First-principles data

At the r2SCAN on HSE06 geometries level, a tungsten interstitial in alpha-Al$_2$O$_3$ (R-3c, #167) (charge +1, spin 1/2, about Ci symmetry, nucleus: Al with 6 O at 1.79 to 2.22 Å and 1 W at 2.28 Å, 2.28 Å from the atom with the most spin, mean of 2 alike) (remark: the isotropic part lacks core polarization) shows an isotropic ²⁷Al hyperfine coupling a of -23.6 MHz and an axial ²⁷Al hyperfine coupling b (A∥ = a + 2b) of 0.67 MHz.
According to PBE0-D3(BJ)//ωB97X-D3(BJ), dissociative electron attachment to gas-phase HN$_3$ giving N$_2$H⁻ (a weakly bound complex of fragments) + N (parent molecule: hydrazoic acid) (remark: not checked against measurements) has a thermochemical threshold energy at 0 K of 3.84 eV.
At the RPBE level, a titanium substitutional on aluminum in B2 NiAl (Pm-3m, #221) (remark: not checked against measurements) shows an isotropic principal value of the elastic dipole (positive if it expands the crystal) of 3.2 eV.
At the r2SCAN on r2SCAN+rVV10 geometries level, an N atom (bonded to 2 H and C, and to Ru of the surface) of intact adsorbed MeNH2 on bare RuAl(110) (coverage 1.00 per nm²) shows a Bader charge of N (ground state) of -1.14 e, a Bader charge of N (with the core hole, counting its charge) of -1.26 e and an adsorbate's gain of Bader electrons with the core hole (which overstates the charge transfer) of 0.43.